Calculated properties

DD-PBE0 on HSE06 geometries gives a Si atom occupying a Zr lattice site in baddeleyite (ZrO₂) (charge +1, spin 1/2, about C1 symmetry, nucleus: Zr with 7 O at 2.03 to 2.29 Å, 2.12 Å from the atom with the most spin) a ⁹¹Zr nuclear quadrupole coupling constant (NQCC) of -20.5 MHz and a net spin within the atom's Voronoi cell of -0.008 electrons.
PBEsol + non-self-consistent spin-orbit coupling on rescaled r2SCAN geometries predicts that an unsupported 2.95-nm-thick nanosheet with (110) faces, made of RuAl (#221) (14 atomic layers, 300 K, current along [1-10]) (remark: not checked against measurements; functionals differ widely on its moments) has a Sharvin conductance per unit width of 32.9 G₀/nm, a specific ballistic conductance G_b/A of 0.865 ×10¹⁵ S/m², a bulk-normalized ballistic conductance per area of 0.648 and a (σ/τ)/(σ/τ)_bulk at equal constant τ of 0.522.
PBE0-D3(BJ) gives the gas-phase reaction Co(CO)3(NO) → Co(CO)3 + NO (remark: not checked against measurements; the functionals disagree widely) a bond-breaking enthalpy at 298 K of 180.5 kJ/mol and a reaction entropy at 298 K and 1 bar of 171 J/(mol K).
LAK on r2SCAN geometries gives a Ga atom (bonded to 5 O at 1.83 to 2.15 Å) in amorphous InGaZnO4 (cooled at 3 K/ps) (defect-free, quenched sample 1) (remark: such values missed their lab check; a learned potential made the glass) a quadrupole interaction constant C_Q of the ⁷¹Ga nucleus of 9.5 MHz.
r2SCAN + T-matrix and Boltzmann transport gives the oxygen monovacancy (V_O) in beta-Ga₂O₃ (#12) (fourfold O site, neutral, 1e20 defects/cm³, averaged over directions) (remark: this method missed its lab check; a lower structure may have been missed; this charge state may not be the stable one) a κ_L at 200 K of 23.2 W/m-K, a κ_L at 400 K of 11.5 W/m-K and a κ_L at 600 K of 7.76 W/m-K.
HSE06 (partly with r2SCAN force constants) + T-matrix gives Au on Mg's site in MgO (Fm-3m) (charge +1, 2 unpaired electrons) (remark: not checked against measurements; the defect's scattering is probably a little low; a weak resonance can come from the cell's size; leaves out scattering by the defect's spin or reorientation) a frequency of resonant phonon scattering of 3.6 THz.
PBE0-D3(BJ)//ωB97X-D3(BJ) predicts that gaseous OF2 (name: oxygen difluoride) (remark: not checked against measurements) has a vertical ionisation energy (VIE) of 13.11 eV, an AEA (highly stretched anion) of 2.55 eV and a VDE at the anion's greatly elongated equilibrium geometry of 3.95 eV.
transition-state theory on r2SCAN+rVV10 predicts that a lone Ir adatom on the bare (010) face of NiSi (space group No. 62 in the Pnma setting, b shortest) (remark: this method missed its lab check on barriers; the adatom is metastable, as it's lower once it enters or rearranges the surface; probably depends on the cell's size; the thin slab distorts; the surface is metastable, as it has a lower form) has a k_hop per path along the easiest direction (T = 25 °C) of 4.2e-19 s⁻¹, a k_hop per path along the easiest direction (T = 100 °C) of 7e-13 s⁻¹, a k_hop per path along the easiest direction (T = 250 °C) of 8.7e-06 s⁻¹ and a k_hop per path along the easiest direction (T = 400 °C) of 0.074 s⁻¹.
r2SCAN-D4//ωB97X-D3(BJ) gives gaseous SnMe3(NC4H8) (name: trimethyl(pyrrolidino)tin) (remark: not checked against measurements; the ion is at best metastable) an AEA of -0.23 eV and an anion vertical detachment energy of 1.00 eV.
r2SCAN+rVV10 predicts that gadolinium-doped wurtzite GaN (8.33% of cation sites) ((0001) film at +1% biaxial strain, one quasi-random Ga44Gd4N48 cell) has a mean net Bader charge of Ga of 1.65 e, a mean net Bader charge of Gd of 1.91 e and a mean net Bader charge of N of -1.67 e.
r2SCAN on HSE06 geometries predicts that a substitutional Nb impurity in diamond cubic Si (#227) (charge -1, spin 1, about Td symmetry, nucleus: Si with 4 Si at 2.34 to 2.36 Å, 3.89 Å from the atom with the most spin, mean of 12 alike) (remark: the isotropic part lacks core polarization) has an A_iso(²⁹Si) of -24.7 MHz and a ²⁹Si anisotropic hyperfine parameter b (with A∥ = a + 2b) of -0.76 MHz.
ωB97M(2)//PBE0-D3(BJ) predicts that the gas-phase reaction SiMe3 → SiMe2 + Me has a bond-breaking enthalpy at 298 K of 264.6 kJ/mol.
transition-state theory on RPBE//r2SCAN+rVV10 predicts that the reaction SiH3CH3(g) → SiH2CH3* + H* (dissociative adsorption; SiH2CH3 goes to the Ga atom and H to the Ge atom) at the two atoms of one dimer (bare Ge and bare Ga) on 2×1 reconstruction of the clean Ge(001) surface (2.56 nm² cell) (remark: r2SCAN+rVV10 missed its lab check on barriers; one fragment hasn't reached its own site) has a decadic logarithm of the rate per available site in 1/s, from the gas phase over the barrier, at 1 Torr and 300 °C of -6.6, a decadic logarithm of the rate per available site in 1/s, from the gas phase over the barrier, at 1 Torr and 400 °C of -5.3 and a decadic logarithm of the rate per available site in 1/s, from the gas phase over the barrier, at 1 Torr and 500 °C of -4.3.
binary-encounter-Bethe (BEB) theory on Hartree-Fock orbitals with an ωB97M-V threshold predicts that gaseous SbHBr (name: bromohydridoantimony) (remark: not checked against measurements) has a total ionization cross section at an incident electron energy of 70 eV of 9.15 Å², a total ionization cross section at an incident electron energy of 100 eV of 8.35 Å², a total ionization cross section at an incident electron energy of 200 eV of 6.04 Å², a total ionization cross section at an incident electron energy of 500 eV of 3.30 Å² and a total ionization cross section at an incident electron energy of 1000 eV of 1.94 Å².
DFT-r2SCAN predicts that an extra Zn atom in amorphous TaC (relaxed from the largest voids, mean over sites) (remark: this method missed its lab check; a learned potential made the glass; the glass settled further at some sites; other atoms move most in some hops; single hops understate the barrier to diffusion) has a minimum single-hop barrier of 1.63 eV and a solution energy at the transition state of the lowest-barrier hop (bulk Zn reference) of 1.92 eV.
r2SCAN+rVV10 predicts that AlMe2Cl adsorbed on fluorinated rutile SnO2(110), with 4.7 terminal F and 4.7 bridging F per nm² (coverage 0.78 per nm², reacted: its Al on 2 F, rearranged, and in the adsorbate 1 Al-C bond opened and 1 C-C bond formed) (remark: electrons probably enter the slab's conduction band, so it's sensitive to the cell and method) has a shortest Al-F bond length between adsorbate and surface of 1.69 Å.
PBEsol ΔSCF on r2SCAN+rVV10 geometries predicts that a Hf atom (in C12H27HfO3; bonded to 3 O, and to 2 O of the surface) of the adsorbed product of the step O-H* + Hf(OtBu)4 → O-Hf(OtBu)3* + tBuOH on hydroxyl-covered monoclinic HfO₂(1̄11) with OH densities of 2.3 nm⁻² (terminal) and 2.3 nm⁻² (bridging) (coverage 0.76 per nm²) (remark: not checked against measurements; the product may have lower forms; less sure for a transition metal in a compound) has a core-level Hf 4f7/2 binding-energy shift (relative to Hf bonded to 4 O in gaseous Hf(OtBu)4) of 0.25 eV.
RPBE at r2SCAN's lattice predicts that a H interstitial defect in α-quartz SiO₂ (#154) (charge +1, C1 symmetry) (remark: may depend on the cell's size and k-points) has a H–O bond length at the defect of 1.001 Å and a H...O separation between the hydrogen of the defect and the closest acceptor it points towards of 1.969 Å.
rev-vdW-DF2 predicts that an AbA-BaB-AcA-stacked MoS₂/WS₂/WS₂ heterotrilayer (bottom layer first) (sites lettered from the bottom, anions in capitals, strained to a common lattice) (remark: not checked against measurements) has a lattice const. of 3.168 Å, an interlayer binding energy per van der Waals gap of 22.56 meV/Å², a change in electrostatic potential from the bottom vacuum to the top vacuum of -25.8 mV and a vertical electric polarisation P_2D (upwards taken as positive) of -0.228 pC/m.
r2SCAN ΔSCF gives an In atom (neighbours O at 2.06, 2.12, 2.21, 2.24, 2.24 and 2.63 Å; nearest metal In at 3.23 Å; 2.68 Å from the defect) at interstitial H (charge +1; as a hydroxyl; nearest metals In at 2.7 Å, In at 2.7 Å, In at 2.8 Å, In at 2.8 Å and In at 2.9 Å) in amorphous mixed oxide of indium, gallium and zinc in the atomic proportions 10:1:1 (remark: not checked against measurements; a learned potential made the glass; without the cell's charged background, about 0.2 eV higher per unit of positive charge) an In 3d binding energy relative to the average for indium in the defect-free film of 0.37 eV.
transition-state theory on r2SCAN+rVV10 gives pentakis(dimethylamido)tantalum adsorbed on a full inhibitor layer of acetic acid (bound by AcOH → C2H3O2* + ½ H2; 7.4 per nm²) on bare W(110) surface (1.48 nm² cell, gas at 10 Pa) (remark: not checked against measurements; with estimated vibrations) a lg θ_eq for molecular adsorption at 250 °C, with no reactions considered of -10.5.
ωB97X-D3(BJ) predicts that gaseous Ni(OAc) (name: (acetato)nickel) has a Ni–O distance (center to ligand) of 2.006 Å and a bond angle ∠(O–Ni–O) of 66 degrees.
B2GP-PLYP-D3(BJ)//ωB97X-D3(BJ) predicts that the electron-impact fragmentation of BCl₂Br gas into the cation BClBr⁺ and the atomic anion Cl⁻ (remark: not checked against measurements) has a 0 K thermochemical threshold energy of 8.65 eV.
CCSD(T) with measured sublimation enthalpies gives the reaction MoOCl4(g) + 4/3 CH3OH(g) → Mo(s) + 1/3 CO2(g) + CO(g) + 4 HCl(g) + 2/3 H2O(g) a ΔH(298 K) of reaction of 0.24 eV.
DFT (LDA) gives undoped tetragonal Hf₀.₇₅Zr₀.₂₅O₂ (P42/nmc) with charge-uncompensated vacancies on 4.69% of O sites (stress-free, one quasi-random Hf24Zr8O61 cell) (remark: the same calculation in r2SCAN+rVV10 missed its lab check; functionals disagree widely) a tr(ε^S)/3 (static, relative) of 55.3, an ε_min^S (static, smallest principal value) of 19.2, an intermediate principal low-frequency dielectric constant at constant strain, ionic plus electronic of 68.7 and a largest principal static relative permittivity ε^S of 78.0.
DFT-r2SCAN predicts that a P atom occupying a Ce lattice site in ceria (CeO₂) (#225) (remark: this charge state isn't settled) has a nearest-neighbour P–O distance, charge state 0 of 1.57 Å and a P dopant offset from the lattice site at q = 0 of 0.00 Å.
HISS predicts that hydrogen interstitial near the heterointerface of an amorphous HfO₂ film on amorphous SiO₂ (3.8 Å into the amorphous HfO2 from interface 1, bonded to 1 O at charge +1, bonded to 3 Hf at charge -1) (remark: one site in one model; a metastable level in HSE06; the same calculation in HSE06 missed its lab check) has a (0/-1) charge transition level above the VBM of amorphous HfO₂ of 2.48 eV.
r2SCAN + Boltzmann transport with a constant mean free path gives HP-LaPtSn (r2SCAN structure) (remark: this method missed its lab check; the mean Hall coefficient's sign depends on the scattering that is assumed; so anisotropic that a polycrystal's value can lie far from the mean) a low-field Hall coefficient R_0 for H ∥ a at T = 295 K of -1.28 ×10⁻¹⁰ m³/C, an ordinary Hall resistivity per unit field ρ_H/B at 295 K for weak B along c (negative for electron-like conduction) of -25.9 ×10⁻¹⁰ m³/C and a directional mean of the ordinary Hall coefficient for ω_cτ ≪ 1 at 295 K (R_H < 0 for electrons) of -9.50 ×10⁻¹⁰ m³/C.
DD-PBE0 predicts that oxygen vacancy in amorphous Ga–Zn–O (Ga:Zn = 1:1) (mean over samples) (remark: a learned potential made the glass; not checked against measurements) has a depth of the thermodynamic transition level ε(+2/0) below the CBM, using the most stable site for each charge of 0.58 eV.
rev-vdW-DF2 gives iPr-dad adsorbed on Co/Si-terminated CoSi(100) (iPr-dad: 1,4-diisopropyl-1,4-diazabutadiene) (remark: this method missed its lab check on binding energies) a ΔG_ads (harmonic approximation, 200 °C, 10 Pa) of -1.23 eV, a ΔG_ads (harmonic approximation, 300 °C, 10 Pa) of -0.91 eV and a ΔG_ads (harmonic approximation, 400 °C, 10 Pa) of -0.58 eV.
DFT-HSE06 predicts that an Y atom occupying a B lattice site in Al₇BN₈ (#8) (an ordered alloy) (remark: this charge state isn't settled) has a nearest-neighbour Y–N distance, charge state 0 of 2.19 Å, an Y dopant offset from the lattice site at q = 0 of 0.19 Å, a nearest-neighbour Y–N distance, charge state -2 of 2.17 Å and an Y dopant offset from the lattice site at q = -2 of 0.17 Å.
PBE0-D3(BJ) gives the gas-phase reaction Ni(CO)3(NMe3) → Ni(CO)3 + NMe3 a Ni-N bond length to the leaving ligand in the reactant of 2.131 Å, a total Mayer-Wiberg bond order to the leaving ligand of 0.13, a relaxed force constant of the bond that breaks of 77 N/m, a net charge on the dissociating ligand in the undissociated reactant from Bader analysis of 0.12 e and a non-ZPE-corrected dissociation energy to fragments in their unrelaxed geometries of 107 kJ/mol.